DFT results

crystal & system & theory & remark & result \\
\hline
bare Mo(110) & I atom (bonded to 3 Mo of the surface; one of 2 alike) of reacted SiH2I2 (split into Si (on Mo), 2 × H (on Mo) and 2 × I (on Mo)), coverage 0.89 per nm² & RPBE ΔSCF on r2SCAN+rVV10 geometries & not checked against measurements; other products may be lower & I 3d5/2 binding energy shift relative to I bonded to Si in gas-phase SiH₂I₂ (work function of the adsorbate-free surface added) -1.91 eV \\
(0001) surface of β-Si₃N₄ with NH₂ and NH coverages of 6.0 and 6.0 nm⁻² & I atom (in HfI3; bonded to Hf; accepting an H bond from N; one of 3 alike) of the adsorbed product of the step N-H* + HfI4 → N-HfI3* + HI, adsorbed at an areal density of 0.67/nm² & r2SCAN ΔSCF on r2SCAN+rVV10 geometries & not checked against measurements; the product may have lower forms & ΔEB(I 3d5/2) relative to Hf-bonded I in HfI₄ gas -3.89 eV; I 3d5/2 XPS shift due to initial-state effects, relative to Hf-bound I in HfI₄ vapor -3.02 eV; final-state term of ΔBE(I 3d5/2) vs. gas-phase HfI₄ (reference I bonded to Hf) -0.87 eV \\
SiO₂ (amorphous, dried, strained and exposed Si, free OH: 1.4/nm²) & I atom (bonded to Hf; one of 4 alike) of intact adsorbed HfI4, adsorbed at an areal density of 0.69/nm² & r2SCAN ΔSCF on r2SCAN+rVV10 geometries & not checked against measurements; one small patch, and a learned potential made the glass; the surface is metastable, as it has a lower form; at best metastable, as a reacted form is lower & ΔEB(I 3d5/2) relative to Hf-bonded I in HfI₄ gas -1.14 eV; I 3d5/2 XPS shift due to initial-state effects, relative to Hf-bound I in HfI₄ vapor -0.37 eV; final-state term of ΔBE(I 3d5/2) vs. gas-phase HfI₄ (reference I bonded to Hf) -0.77 eV \\
am-HfO₂ with a surface OH concentration of 6.7 per nm² & I atom (bonded to Hf; accepting an H bond from O; one of 3 alike) of intact adsorbed HfI4, adsorbed at an areal density of 0.84/nm² & PBEsol ΔSCF on r2SCAN+rVV10 geometries & not checked against measurements; one small patch, and a learned potential made the glass & ΔEB(I 3d5/2) relative to Hf-bonded I in HfI₄ gas -2.82 eV \\
(0001) face of ruthenium with 25% of its hcp hollows filled by oxygen in a 2×2 superstructure & I atom (bonded to Hf) of intact adsorbed HfI4, adsorbed at an areal density of 0.99/nm² & r2SCAN ΔSCF on r2SCAN+rVV10 geometries & not checked against measurements; partly dissociated, with a bond stretched by over 18%; a bond of the surface opens & I 3d5/2 binding energy shift relative to I bonded to Hf in gas-phase HfI₄ (work function of the adsorbate-free surface added) -1.94 eV; initial-state I 3d5/2 chemical shift referenced to Hf-bonded I in the free HfI₄ molecule, after adding the surface's pre-adsorption work function -0.24 eV; final-state contribution to the I 3d5/2 core-level shift relative to I bonded to Hf in gas-phase HfI₄, with the work function of the adsorbate-free surface added -1.70 eV \\
am-Al₂O₃ with a surface OH concentration of 7.2 per nm² & I atom (bonded to Ti) of intact adsorbed TiI4, adsorbed at an areal density of 0.90/nm² & PBEsol ΔSCF on r2SCAN+rVV10 geometries & not checked against measurements; one small patch, and a learned potential made the glass; the surface is metastable, as it has a lower form; partly dissociated, with a bond stretched by over 18%; a bond of the surface opens & core-level I 3d5/2 binding-energy shift (relative to I bonded to Ti in gaseous titanium tetraiodide) -2.74 eV \\
NiAl(110) (clean surface) & I atom (bonded to 2 Ni and Al of the surface) of reacted HI (split into I (on Al and Ni) and H (on Ni)), adsorbed at an areal density of 1.08/nm² & RPBE ΔSCF on r2SCAN+rVV10 geometries & not checked against measurements; other products may be lower & I 3d5/2 binding energy shift relative to I bonded to H in gas-phase HI (work function of the adsorbate-free surface added) -3.04 eV \\
bare Ir(111) surface & I atom (in I2Ti; bonded to Ti, and to Ir of the surface; one of 2 alike) of reacted TiI4 (split into I2Ti (on Ir) and 2 × I (on Ir)), adsorbed at an areal density of 0.98/nm² & r2SCAN ΔSCF on r2SCAN+rVV10 geometries & not checked against measurements; other products may be lower & core-level I 3d5/2 binding-energy shift (relative to I bonded to Ti in gaseous titanium tetraiodide, after adding the adsorbate-free surface's work function) -1.08 eV; initial-state part of the I 3d5/2 shift (relative to I bonded to Ti in gaseous titanium tetraiodide, after adding the adsorbate-free surface's work function) 1.03 eV; final-state (screening) part of the I 3d5/2 shift (relative to I bonded to Ti in gaseous titanium tetraiodide, after adding the adsorbate-free surface's work function) -2.11 eV \\